Formula & Symmetry & System & Functional & Result \\
\hline
A-La2O3 & - & Ge–O complex (Ge_La–O_i), q = +2, S = 1/2, approximately C1 symmetry & r2SCAN on HSE06 geometries & total spin population on the Ge atoms 0.00 electrons; total spin population on the La atoms 0.01 electrons; total spin population on the O atoms 1.00 electrons \\
rutile GeO2 & #136 & Si–vacancy complex (Si_Ge–v_Ge), q = -3, S = 1/2, approximately C1 symmetry & hybrid DFT (HSE06) & total spin population on the Ge atoms -0.01 electrons; total spin population on the O atoms 1.02 electrons; total spin population on the Si atoms -0.01 electrons \\